Simulation summary

compound	symmetry	system	experimental value	functional	remark	result
ordered InP₀.₃₇₅As₀.₅Sb₀.₁₂₅	No. 6	-	-	PET-OMAD-S (machine-learned potential)	-	B_0 54 GPa
MgNiCuZn	F-43m	at 2.5 GPa	-	PET-OMat-S (machine-learned potential)	-	lowest zone-center optical phonon frequency (negative if imaginary) 136.3 1/cm
Y2TeH4	R-3m	-	-	DFT-PBEsol	-	B_0 81 GPa
TaScY	No. 107	-	-	RPA@r²SCAN	doubtful: it includes the strain energy of another functional's geometry	ΔE_f 0.28 eV/atom
Ga₄AgCuAs₂Te₄	No. 21	-	-	DFT-PBEsol	-	B_0 57 GPa
MgGaPO	Pca21	-	-	DFT (LDA)	-	m_h* (harmonic average over directions) 2.665 m0
tetragonal KN₃	-	-	formation enthalpy = -0.33 kcal/mol, or -0.00358 eV/atom	DFT (LDA)	doubtful: it includes the strain energy of another functional's geometry	ΔE_f -0.43 eV/atom
ordered RuNiGe₀.₅Si₀.₅	No. 99	in the Pt₂Ni₂GeSi lattice	-	DFT-HSE06	-	calculated VBM–CBM gap 0.00 eV
SnMoNb₆	No. 200	-	-	DFT-PBEsol	-	B_0 192 GPa
Cs2MoOBr5	I4mm	-	-	AM05	-	cell volume per atom 34.5 Å³ per atom
ordered NbAs₀.₅P₀.₅	No. 160	-	-	MACE-MPA-0 (machine-learned potential)	-	lowest zone-center optical phonon frequency (negative if imaginary) 126.9 1/cm
KSrSCl	R3m	-	-	DFT-PBEsol	-	G_VRH 16.00 GPa; Hill-averaged Young's modulus 40.16 GPa; C11 53.92 GPa; C12 17.51 GPa; C13 17.09 GPa